DFT results

Ca3In2O6 (I4/mmm), at 12 GPa; DFT-PBEsol; median photon energy hν for optical transitions 7.511 eV